HSE06 run on terbium monoarsenide (Fm-3m, cubic), electron carriers finished: thermoelectric power (TEP) at 300 K with doping of 1e+18 per cubic centimetre = -6 μV K⁻¹, thermoelectric power (TEP) at 300 K with doping of 1e+19 per cubic centimetre = -6 μV K⁻¹, thermoelectric power (TEP) at 300 K with doping of 1e+20 per cubic centimetre = -7 μV K⁻¹, thermoelectric power (TEP) at 300 K with doping of 1e+21 per cubic centimetre = -13 μV K⁻¹
r2SCAN + spin-orbit coupling run on PdPt3Se8 (R-3m), holes (remark: The undoped crystal's own electrons and holes change the coefficient by 10 μV/K or more up to 10²⁰ per cm³ at 300 K, up to 10²⁰ at 600 K and up to 10²¹ at 900 K, and the second set's often at heavier doping and lower temperature too. Those values, of which some even have their sign reversed, hang on the overlap, and on giving electrons and holes the same relaxation time. r2SCAN can close a real gap. HSE06 gives these bands a gap of 0.06 eV) finished: thermoelectric power (TEP) at 300 K with doping of 1e+18 per cubic centimetre = -22 μV K⁻¹, thermoelectric power (TEP) at 300 K with doping of 1e+19 per cubic centimetre = -18 μV K⁻¹, thermoelectric power (TEP) at 300 K with doping of 1e+20 per cubic centimetre = 19 μV K⁻¹, thermoelectric power (TEP) at 300 K with doping of 1e+21 per cubic centimetre = 46 μV K⁻¹
HSE06 + spin-orbit coupling run on 2H-CuInO2 (P63/mmc) finished: Seebeck coefficient α at 900 K without doping = -626 μV K⁻¹
r²SCAN run on HoLiSe2 (R-3m, rhombohedral) finished: ε_inf = 6.06, ionic permittivity = 12.9, refr. index = 2.46, birefringence = 0.228, normal-incidence reflectance below the band gap = 0.178, electronic polarisability = 13.7 Å³ per formula unit